| formula | space group | case | method | remark | result |
|---|---|---|---|---|---|
| cubic yttrium indium sulfide Y3InS6 | Ia-3 | - | DFT-r2SCAN | - | shear modulus 26 GPa; Young's modulus 69 GPa |
| triclinic H1 Ir8 Os8 Ta6 V2 Zn8 | P1 | non-spin-polarized | DFT-r2SCAN | - | density 16.97 g/cm³; cohesive energy 6.23 eV/atom; states at Fermi level 0.318 per eV per atom |
| triclinic Ba3 Ca1 O10 Ru1 Sn2 | P-1 | - | DFT-r2SCAN | - | volume 14.2 Å³ per atom |
| tetragonal Ca1 La2 Sb2 Te3 | P4/nmm | - | r2SCAN+rVV10 | - | density 6.27 g/cm³; energy above competing phases 15 meV/atom; cohesive energy 4.56 eV/atom; states at Fermi level 0.15 per eV per atom |
| orthorhombic cobalt nickel boride Co5Ni3B4 | Amm2 | dilute Cu impurity | DFT-r2SCAN | - | heat of solution of Cu 0.37 eV; heat of solution of Cu at saturation 0.37 eV; change of volume by one atom of Cu 0.9 Å³; excess of the heat at saturation over that from the element 0.00 eV |
| Mg5Rh4Hg2 | P4/mmm | (001) surface, another cut | DFT-r2SCAN | - | work function 4.40 eV |
| rhombohedral O3 Pd1 Si1 | R-3 | - | DFT-HSE06 | - | theoretical band gap 3.12 eV |
| orthorhombic F8 Na1 O4 Rb4 V1 W1 | Pmm2 | - | r2SCAN+rVV10 | - | density 4.49 g/cm³; energy above competing phases 19 meV/atom; cohesive energy 4.83 eV/atom |
| orthorhombic cesium gallium arsenide CsGaAs4 | Pnma | - | DFT-HSE06 | - | theoretical least direct gap 0.84 eV |
| orthorhombic Mg2 N3 P1(100) slab | Cmc21 | - | DFT-r2SCAN | - | adsorption energy of NH3 by r2SCAN -1.22 eV |
| rhombohedral Ag1 La1 S1 Te1 | R-3m | - | r2SCAN+rVV10 | - | volume 27.7 Å³ per atom |
| hexagonal Al2 Mg1 Mo3 O11 Pb1(11-22) slab | P63mc | - | DFT-r2SCAN | may be polar | surface energy 1.79 J/m² |